{"formula": "gaseous V(O)Me3⁻", "case": "doublet, anion of: trimethyloxovanadium", "xc": "ωB97X-D3(BJ)", "largest C-V-O angle [degrees]": 117}
{"formula": "oxygen vacancy near the a-HfO2/a-InGaZnO4 interface", "case": "4.3 Å into the amorphous HfO2 from interface 1, at a site bonded to 3 Hf", "xc": "TASK", "remark": "one site in one model; one charge is only metastable; a nearby site is lower; a lower state of another sort isn't counted; includes a wider rearrangement of the stack; a charge may be bound only by the small cell; a lower structure may be missing; the same calculation in HSE06 missed its lab check", "transition level above valence band of amorphous InGaZnO4 (+2/0) [eV]": 3.56}
{"formula": "H elimination from cyclo[CCHCH2CH2CHCHCHCH]* to give cyclo[CCHCH2CHCHCHCHCH]* + H* on the Si-terminated (011) face of IrSi (b < a < c)", "xc": "harmonic transition-state theory on rev-vdW-DF2", "remark": "this method missed its lab check on barriers", "log10 of the forward rate constant in s⁻¹ (200 °C)": 3.1, "log10 of the forward rate constant in s⁻¹ (300 °C)": 5.0, "log10 of the forward rate constant in s⁻¹ (400 °C)": 6.3, "log10 of the backward rate constant in s⁻¹ (300 °C, per site at unit coverages)": 4.7}
{"formula": "Al3 Cu2", "sg": "P-3m1", "xc": "r2SCAN + Boltzmann transport", "remark": "this method missed its lab check", "phonon-limited resistivity at 295 K (along a) [μΩ cm]": 6.11, "phonon-limited resistivity at 295 K (along c) [μΩ cm]": 7.54, "phonon-limited resistivity at 295 K (averaged over directions) [μΩ cm]": 6.52}
{"formula": "InAs (F-43m) with Sn replacing 3.12% of the In atoms (5.6×10²⁰ cm⁻³)", "case": "periodic array of neutral dopants, at the undoped r2SCAN+rVV10 lattice, no spin-orbit coupling", "xc": "DFT (r2SCAN)", "remark": "not checked against measurements", "number of free electrons per dopant": 1}
{"formula": "Al3Sc (scandium trialuminide)", "sg": "Pm-3m", "case": "free-standing wire, 1.16 nm across and running along [110],, 36 atoms per repeat, as Al27Sc9, 300 K, current along the wire", "xc": "DFT (r2SCAN)", "remark": "not checked against measurements", "ballistic conductance (Fermi level shifted by -0.2 eV) [G₀]": 6.36, "ballistic conductance (Fermi level shifted by -0.1 eV) [G₀]": 5.92, "ballistic conductance (Fermi level shifted by +0.1 eV) [G₀]": 4.80, "ballistic conductance (Fermi level shifted by +0.2 eV) [G₀]": 4.45}
{"formula": "the gas-phase dissociation TiBr2 → TiBr + Br", "xc": "r2SCAN-D4//ωB97X-D3(BJ)", "remark": "not checked against measurements", "bond dissociation energy at 0 K [eV]": 4.37}
{"formula": "monolayer PtS2 on monolayer HfS2 in antiparallel AbC AcB stacking", "case": "sites lettered from the bottom, anions in capitals, strained to a common lattice", "xc": "rev-vdW-DF2 with spin-orbit coupling", "remark": "not checked against measurements", "valence band maximum relative to the vacuum above (at 0.27 of the way from Γ to K) [eV]": -6.335, "share of the valence band maximum on layer 1 from the bottom [%]": 19, "share of the valence band maximum on layer 2 from the bottom [%]": 81, "conduction band minimum relative to the vacuum above (at M) [eV]": -5.455, "share of the conduction band minimum on layer 1 from the bottom [%]": 99, "share of the conduction band minimum on layer 2 from the bottom [%]": 1}
{"formula": "oxygen vacancy (V_O) in amorphous indium zinc oxide with In:Zn = 5:1", "case": "174-atom sample no. 5", "xc": "hybrid DFT (HSE06)", "remark": "a learned potential made the glass; not checked against measurements; corrected for the glass's own relaxation", "long-range migration barrier from the deepest site (charge +2) [eV]": 1.11}
{"formula": "hydroxylated α-Al2O3(0001), with 15.3 bridging OH per nm²", "case": "C atom (in a molecule with no bond to the surface; bonded to 2 C and N) of intact adsorbed aniline, coverage 0.73 per nm²", "xc": "r2SCAN on r2SCAN+rVV10 geometries", "Bader charge of C (ground state) [e]": 0.27, "Bader charge of C (with the core hole, counting its charge) [e]": -0.85, "adsorbate's gain of Bader electrons with the core hole (which overstates the charge transfer)": 0.08}
{"formula": "uncovered monoclinic ZrO2 (-111)", "case": "etch step CH3F(g) → CH3 (on 1 O) + F (on 1 Zr) (CH3F breaking its C-F bond), 1.33 nm² cell", "xc": "r2SCAN+rVV10", "zero-point correction to the activation barrier (from the adsorbed state) [eV]": -0.04, "zero-point correction to the transition-state energy (relative to the separated reactants) [eV]": 0.01, "zero-point correction to the adsorption energy before reaction [eV]": 0.05, "zero-point correction to the reaction energy (from the separated reactants to the product) [eV]": 0.04}
{"formula": "amorphous TiO2 with 4.1×10¹⁴ OH/cm²", "case": "reaction O-H* + Ru(dmbd)(CO)3 → O-Ru(CO)3(dmbd·H)* (Ru(dmbd)(CO)3 = tricarbonyl(2,3-dimethylbutadiene)ruthenium), 1.46 nm² cell, gas at 10 Pa", "xc": "transition-state theory on ωB97M-V//r2SCAN+rVV10", "remark": "r2SCAN+rVV10 missed its lab check on sticking probabilities; a lower path may exist; its electronic state is in doubt; one patch of a glass that a learned potential made", "Arrhenius activation energy of the reaction from the adsorbed state (250 °C) [eV]": 0.83, "log10 of the rate constant of the reaction from the adsorbed state in s⁻¹ (250 °C)": 4.6, "log10 of the forward rate per site in s⁻¹, ignoring the reverse reaction (250 °C)": -0.3}
{"formula": "a-In–Ga–Zn–O with cation ratio In:Ga:Zn = 2:2:1", "case": "O atom (bonded to 4 In; 3.77 Å from the defect) at interstitial H (charge -1; as H on metal; nearest metals In at 1.9 Å, In at 2.0 Å, In at 2.2 Å, Zn at 2.9 Å and Ga at 3.2 Å)", "xc": "DFT (r2SCAN)", "remark": "not checked against measurements; a learned potential made the glass; usually not the lowest form at this charge; without the cell's charged background, about 0.2 eV higher per unit of positive charge; with the core hole its sign may differ", "initial-state O 1s binding-energy shift (relative to its element's mean in the defect-free film) [eV]": 0.00, "initial-state O 1s binding-energy shift (relative to the same atom without the defect) [eV]": -0.20}
{"formula": "gas-phase dissociation BMe3(AsH3) → BMe2(AsH3) + CH3", "xc": "PBE0-D3(BJ)//ωB97X-D3(BJ)", "remark": "not checked against measurements", "bond dissociation energy at 0 K [eV]": 3.73}
{"formula": "single Y atom on freestanding monolayer 1H-WS2 with one W and its six coordinating S atoms removed", "xc": "RPBE on r2SCAN+rVV10 geometries", "remark": "not checked against measurements; the empty opening is metastable; leaving the opening costs more", "barrier to pass through the sheet from where it lands [eV]": 0.52}
{"formula": "aqueous cleavage of the Sn-O bond of Sn(CH3)(OH)2-OSn(OH)2CH3 (a cluster model of a tin-oxo resist) by HF2⁻ with NH4⁺", "case": "3 further explicit waters, etchant at 1 mol/L, its parts already together, a path on which the metal first binds the new group", "xc": "r2SCAN-D4/SMD//B3LYP-D4", "remark": "this method missed its lab check; includes the metal's uptake of water; the metal may hold too few waters; forms with a further bridge, which can be much lower, were left out", "Gibbs energy of the third intermediate relative to the separated reactants (with the bond whole and a new group other than water on the metal, 25 °C) [kJ/mol]": -55.9, "Gibbs energy of the fourth transition state relative to the separated reactants (Sn-O breaks, 25 °C) [kJ/mol]": -32.1, "Gibbs energy of the product complex relative to the separated reactants (25 °C) [kJ/mol]": -45.1}
{"formula": "gaseous GaMe2(GeH3)", "case": "name: (germyl)dimethylgallium", "xc": "ωB97M-V//ωB97X-D3(BJ)", "Ga 4p share of the extra electron's orbital in the relaxed anion [%]": 54, "Ga 4s share of the extra electron's orbital in the relaxed anion [%]": 15, "H 1s share of the extra electron's orbital in the relaxed anion [%]": 10, "C 2p share of the extra electron's orbital in the relaxed anion [%]": 5, "share of the extra electron's orbital in the relaxed anion that lies outside the free atoms' occupied shells [%]": 10, "root-mean-square radius of the extra electron's orbital in the relaxed anion [Å]": 2.3}
{"formula": "Ge (Fd-3m) doped with 1.85 at.% substitutional Bi (8.1×10²⁰ cm⁻³)", "case": "periodic array of neutral dopants, at the undoped r2SCAN lattice, no spin-orbit coupling, conduction band edge taken at L", "xc": "HSE06 on r2SCAN geometries", "remark": "not checked against measurements; the band edge that is followed isn't the host's outermost in this method", "calculated band gap of the undoped host [eV]": 0.752}
{"formula": "a-In–Ga–Zn–O with cation ratio In:Ga:Zn = 3:2:1", "case": "O atom (bonded to 1 In, 1 Ga and 2 Zn; 2.88 Å from the defect) at interstitial H (charge +1; as a hydroxyl; nearest metals Zn at 2.4 Å, Ga at 2.5 Å, In at 2.6 Å, In at 2.9 Å and Ga at 3.0 Å)", "xc": "LAK on r2SCAN geometries", "remark": "such values missed their lab check; a learned potential made the glass", "quadrupole coupling C_Q of ¹⁷O [MHz]": -2.62}
{"formula": "HfO2 in the polar orthorhombic Pca2_1 structure with La replacing 6.25% and Sc replacing 6.25% of the cations, charge-balanced by vacancies on 3.12% of the O sites", "case": "stress-free, one quasi-random Hf28La2Sc2O62 cell", "xc": "r2SCAN+rVV10", "mean Bader charge of La [e]": 2.12, "mean Bader charge of Hf [e]": 2.72, "mean Bader charge of Sc [e]": 2.14, "mean Bader charge of O [e]": -1.37}
{"formula": "Hf(NEtMe)4 adsorbed on Si(100)-(2×1), with one H on each dimer atom", "case": "coverage 0.42 per nm², intact", "xc": "rev-vdW-DF2//r2SCAN+rVV10", "remark": "not checked against measurements", "adsorption energy (negative if bound) [eV]": -0.68}
{"formula": "oxygen vacancy near the a-Al2O3/a-SiO2 interface", "case": "3.7 Å into the amorphous Al2O3 from interface 1, at a site bonded to 3 Al", "xc": "hybrid DFT (HSE06)", "remark": "one site in one model; includes a wider rearrangement of the stack; not converged with the cell's size; a lower structure may be missing; this method missed its lab check", "effective correlation energy U (charge +1) [eV]": -1.80}
{"formula": "amorphous InGaZnO4 of low density (5.53 g/cm³)", "case": "O atom (bonded to 2 In and 2 Zn at 2.03 to 2.19 Å), defect-free, quenched sample 7", "xc": "LAK on r2SCAN geometries", "remark": "such values missed their lab check; a learned potential made the glass", "quadrupole coupling C_Q of ¹⁷O [MHz]": -3.41}
{"formula": "CuAl2 (copper dialuminide)", "sg": "I4/mcm", "case": "randomly distributed C interstitials, 11.9 per 100 lattice sites", "xc": "DFT-PBEsol", "density [g/cm³]": 4.43, "volume change from the perfect crystal with as many sites (uncertain by 0.5 points or more) [%]": 5.2}